First-principles data

Calculations on Ce2H3N3 (Pm) with r2SCAN+rVV10, from the elastic constants yield a longitudinal elastic wave velocity of the polycrystalline aggregate of 5.12 km/s, a transverse elastic wave velocity vt of the polycrystalline material of 2.80 km/s and a Debye characteristic temperature from elastic data of 400 K.